crystal & space group & case & functional & calculated bandgap [eV] \\
\hline
SrCaHf2O6 & P4/mmm & on the lattice of SrPbHf2O6 & HSE06@PBE & 5.5 \\